DFT results

TaAsP, film with its surfaces parallel to the (100) planes, slab thickness of about 12 Å, indexed in the ordered cell, As atoms nearest the surface replaced with Sb by r2SCAN (remark: doubtful: the average over energy may be far from the value at the Fermi level itself, and can even change the other way) => density of states within about 0.2 eV of the Fermi level 0.286 states/eV per atom
SrGa2Al2 (Imm2, orthorhombic) by PBEsol => density of states within about 0.2 eV of the Fermi level 0.229 states/eV per atom
CuAl2-type Zr2Ni, (101) slab, thickness t = 10.0 Å by r2SCAN => density of states within about 0.2 eV of the Fermi level 1.048 states/eV per atom
Mo2P2O (R-3m) by PBE => density of states within about 0.2 eV of the Fermi level 0.558 states/eV per atom